Li3PS4 in I-42m, (100) surface, 5.6 Å film | GGA-PBE | calculated Eg (direct) 2.684 eV
(110)-oriented zinc-blende gallium nitride surface in F-43m, 4.8 Å film | PBE+D3(BJ) | calculated energy gap 1.20 eV; vs experimental value: bulk GaN (zincblende, F-43m): band gap = 3.24 eV (300 K, direct)